Calculated properties

We ran a learned potential, on a structure that the potential relaxed and DFT didn't on CuMo6S8 [P1] and found that its volume by a learned potential, on a structure that it relaxed and DFT didn't is 17.74 Å³ per atom, its formation energy by a learned potential, on a structure that it relaxed and DFT didn't is -0.688 eV per atom and its energy above rivals by a learned potential, on a structure that it relaxed and DFT didn't is 68 meV per atom.
When LaReSi [P4/nmm] is calculated with a learned potential, on a structure that the potential relaxed and DFT didn't, the volume by a learned potential, on a structure that it relaxed and DFT didn't is 21.16 Å³ per atom, the formation energy by a learned potential, on a structure that it relaxed and DFT didn't is -0.390 eV per atom and the energy above rivals by a learned potential, on a structure that it relaxed and DFT didn't is 138 meV per atom.